Formula & Symmetry & Case & Theory & Remark & Result \\
\hline
IrMg$_3$O$_6$ & No. 148 & biaxial ε$_∥$ = +1%, (0001) plane & DFT-PBEsol & - & DOS within ~0.4 eV of E$_F$ 0.620 states/eV per atom; E$_{strain}$ 1.382 meV atom⁻¹; average in-plane stress (σ$_{xx}$ + σ$_{yy}$)/2 (tensile > 0) 2.225 GPa \\
Fe$_{17}$La$_2$ & No. 166 & biaxial ε$_∥$ = -2%, (0001) plane & hybrid DFT (HSE06) & - & DOS within ~0.4 eV of E$_F$ 0.400 states/eV per atom; spin polarisation near the Fermi level -41.97 %; maximum spin magnetic moment on a single atom 2.998 Bohr magnetons \\
Al$_8$AsPS$_4$ & No. 38 & - & DFT-PBEsol & - & DOS within ~0.4 eV of E$_F$ 0.234 states/eV per atom \\
Ru$_3$Ta$_8$Zn & No. 123 & - & DFT-PBEsol & - & DOS within ~0.4 eV of E$_F$ 0.733 states/eV per atom \\
WAs & Cmcm & +3% biaxial strain in the (001) plane & DFT (r2SCAN) & - & DOS within ~0.4 eV of E$_F$ 0.537 states/eV per atom; E$_{strain}$ 23.66 meV atom⁻¹; average in-plane stress (σ$_{xx}$ + σ$_{yy}$)/2 (tensile > 0) 6.555 GPa \\
Co$_2$Hf$_3$Ni$_2$Si$_5$ & No. 25 & at a pressure of 8 GPa & DFT (r2SCAN) & - & DOS within ~0.4 eV of E$_F$ 0.535 states/eV per atom \\
VPd5Te & P4/mmm & +1.5% uniaxial strain along [001] & DFT (r2SCAN) & - & DOS within ~0.4 eV of E$_F$ 0.724 states/eV per atom; maximum spin magnetic moment on a single atom 1.887 Bohr magnetons \\
C$_{10}$H$_6$Br$_2$AgI$_4$N$_2$ & No. 2 & - & mBEEF & - & DOS within ~0.4 eV of E$_F$ 0.113 states/eV per atom \\
HfNbF6 & P4/mmm & P4/mmm order with 67% unlike pairs & DFT-PBEsol & - & DOS within ~0.4 eV of E$_F$ 0.676 states/eV per atom; energy per atom referenced to the Fm$\bar{3}$m atomic arrangement -3.790 meV atom⁻¹ \\
Ag$_8$CuIn$_3$ & No. 156 & - & hybrid DFT (HSE06) & - & DOS within ~0.4 eV of E$_F$ 0.227 states/eV per atom \\
Ca8Ni3Pb & Pm & - & SCAN+rVV10 & - & DOS within ~0.4 eV of E$_F$ 0.825 states/eV per atom \\
CrRh2S4 & Fd-3m & - & vdW-DF2 & - & DOS within ~0.4 eV of E$_F$ 0.638 states/eV per atom; maximum spin magnetic moment on a single atom 2.934 Bohr magnetons \\
CoFeRu$_4$Sc$_6$ & No. 123 & ε_[100] = +2%, uniaxial & DFT-PBEsol & - & DOS within ~0.4 eV of E$_F$ 0.886 states/eV per atom; spin polarisation near the Fermi level -20.74 %; maximum spin magnetic moment on a single atom 1.808 Bohr magnetons; uniaxial stress σ (positive in tension) 3.469 GPa \\
Ti8FeCo3In4 & P1 & at 12 GPa & DFT-PBEsol & - & DOS within ~0.4 eV of E$_F$ 0.889 states/eV per atom \\
Bi$_2$O$_8$PtZn & No. 10 & - & DFT (r2SCAN) & doubtful: the average over energy may be far from the value at the Fermi level itself, and can even change the other way & DOS within ~0.4 eV of E$_F$ 0.239 states/eV per atom \\
C$_4$OZr$_8$ & No. 115 & +1.5% equibiaxial strain in (001), other strain components zero & WC & - & DOS within ~0.4 eV of E$_F$ 0.561 states/eV per atom \\
PdRh3Ni4As2P2 & Pmm2 & - & DFT-PBEsol & - & DOS within ~0.4 eV of E$_F$ 0.384 states/eV per atom; energy per atom referenced to the I4mm atomic arrangement 1.032 meV atom⁻¹ \\
Al$_4$MnRh$_2$ & No. 123 & at the lattice parameters of MnRh$_2$Cd$_4$ & DFT (r2SCAN) & - & DOS within ~0.4 eV of E$_F$ 0.478 states/eV per atom; Voigt–Reuss–Hill shear modulus 36.00 GPa; polycrystalline Young's modulus (Hill) 84.52 GPa; second-order elastic constant C$_{11}$ 109.5 GPa; second-order elastic constant C$_{12}$ -5.26 GPa; second-order elastic constant C$_{13}$ 30.11 GPa \\
ordered Ge$_{0.5}$Sn$_{0.5}$Hf$_3$C$_3$ & No. 160 & - & DFT-PBEsol & - & DOS within ~0.4 eV of E$_F$ 0.231 states/eV per atom \\
C$_4$MoSiW$_2$ & No. 156 & P3m1 ordering, 40% unlike pairs & LAK & - & DOS within ~0.4 eV of E$_F$ 0.532 states/eV per atom \\
Se$_3$Sn$_3$Te$_5$V & No. 156 & - & BEEF-vdW & - & DOS within ~0.4 eV of E$_F$ 0.604 states/eV per atom; spin polarisation near the Fermi level 19.82 %; maximum spin magnetic moment on a single atom 1.781 Bohr magnetons \\
CoNi$_3$Si$_4$Ti$_4$ & No. 6 & ε_[010] = -1.5%, uniaxial & DFT (LDA) & - & DOS within ~0.4 eV of E$_F$ 0.654 states/eV per atom \\
CoRhSiTi & No. 65 & biaxial ε$_∥$ = +1%, (001) plane & DFT-PBEsol & - & DOS within ~0.4 eV of E$_F$ 0.649 states/eV per atom; E$_{strain}$ 3.357 meV atom⁻¹; average in-plane stress (σ$_{xx}$ + σ$_{yy}$)/2 (tensile > 0) 4.453 GPa \\
C$_2$GaW$_3$ & No. 194 & - & mTASK & - & DOS within ~0.4 eV of E$_F$ 0.547 states/eV per atom \\